Calculated properties

the reaction CCN* → CN* + C* on Al-terminated RuAl(100) was studied in harmonic transition-state theory on RPBE//rev-vdW-DF2, where its log10(k<sub>1</sub>/s⁻¹), forward step, T = 200 °C equals -6.0, its log10(k<sub>1</sub>/s⁻¹), forward step, T = 300 °C equals -2.6, its log10(k<sub>1</sub>/s⁻¹), forward step, T = 400 °C equals -0.2 and its log₁₀(k_−1/s⁻¹), reverse step, per site with θ = 1 for each reacting adsorbate, T = 300 °C equals -0.1.

Within ωB97M-V/SMD//B3LYP-D4 with 12 explicit outer waters, the aqueous [In(C<sub>3</sub>H<sub>4</sub>N<sub>2</sub>)<sub>2</sub>(H<sub>2</sub>O)<sub>4</sub>]³⁺ ion (octahedral, singlet, ligand bound by 2 ring N, protonated at ring N ×2; ligand, in any protonation state: pyrazole) is found to have an intrinsic atomic orbital charge summed over the explicit outer waters of 0.71 e.

the second intermediate in In–P bond cleavage of In(OH)<sub>2</sub>(H<sub>2</sub>O)-PH<sub>2</sub> (InP cluster model) by HCl in water (3 further explicit waters, etchant at 1 mol/L, its parts already together, a path on which the metal first binds the new group; at this point: with the bond whole and a new group other than water on the metal) was studied in ωB97M-V/SMD//B3LYP-D4, where its In-P WBO (bond to leaving group) equals 0.42, its net atomic charge of the indium centre from intrinsic atomic orbitals equals 1.34 e, its IAO charge on the leaving P equals 0.19 e and its Wiberg bond index of the newly formed In–Cl bond equals 0.60.

CHOH on Cu(111) was studied in rev-vdW-DF2 (remark: this method missed its lab check), where its ΔE<sub>f</sub> (vs. CH<sub>4</sub>(g), H<sub>2</sub>O(g), H<sub>2</sub>(g)) equals 2.48 eV.